Calculated properties

| formula | symmetry | system | theory | remark | result |
|---|---|---|---|---|---|
| Li2VSe2 | Fmm2, orthorhombic | - | r2SCAN | doubtful: it includes the strain energy of another functional's geometry | total energy with respect to the P-4m2 configuration with 67% unlike-atom pairs 53.41 meV per atom |
| YLuTa2O8 | P2, monoclinic | under 3 GPa | PBEsol | - | V/N 11.6 A^3/atom |
| ordered Sb0.5P2.5Ga1.5Al0.5 | R3m, rhombohedral | - | PET-MAD-S 1.6 (machine-learned potential) | - | wavenumber of the lowest-lying optical phonon at the Brillouin zone centre (negative if imaginary) 22.92 cm⁻¹ |
| ordered Ga0.2Al0.8As | Imm2, orthorhombic | - | PBEsol | - | a-axis lattice constant 4.019 Å; cell length b 20.08 Å; lattice constant c 5.672 Å; calculated density 4.007 g cm⁻³; ⟨dNN⟩ 2.458 Å |
| ordered Ga0.5Al0.5P | P-4m2, tetragonal | under biaxial strain of -2.4% in the (100) plane, other dimensions fixed | PET-OMat-S (machine-learned potential) | - | energy difference ΔE with respect to the unstrained lattice 15.15 meV per atom; half-trace of the in-plane stress tensor (compression negative) -5.076 GPa |
| NbMoN2 | P-3m1, trigonal | uniaxial [0001] strain of +3%, laterally clamped | MACE-MPA-0 (machine-learned potential) | - | energy difference ΔE with respect to the unstrained lattice 23.98 meV per atom; σ (uniaxial, tension positive) 23.62 GPa |
| MoO3 | Pm-3m | - | PET-MAD-S 1.6 (machine-learned potential) | - | compression modulus 211 GPa |
| CaCu5 | P6/mmm, hexagonal | - | PBEsol | - | DOS within ~0.2 eV of EF 0.421 states/eV per atom |
| MgTiNi2Bi2 | R3m | +1% biaxial strain in the (0001) plane | PBEsol | - | a-axis lattice constant 4.336 Å; lattice constant c 20.99 Å; calculated density 8.857 g cm⁻³; ⟨dNN⟩ 2.569 Å; minimum distance from Mg to its nearest neighbors 2.689 Å; largest Mg–ligand distance in the first coordination shell 3.064 Å |
| LiNbO3-type ZnSnO3 | R3c | +2% uniaxial strain along [11-20] | PBEsol | - | electron effective mass 0.18 m₀ |
| MgZn5O6 | P3m1, trigonal | +2% axial strain in the [1-100] direction | r2SCAN | - | V/N 11.9 A^3/atom |
| MnVP2 | P-3m1, trigonal | - | SevenNet-0 (machine-learned potential) | doubtful: it relaxed to a cell whose proportions differ from the given one's by over 8% | elastic constant C44 120.0 GPa; νH 0.310; speed of sound (longitudinal, polycrystalline) 6.399 km s⁻¹; transverse elastic wave velocity in the polycrystal 3.358 km s⁻¹; Debye temperature ΘD from the average sound velocity 482.9 K |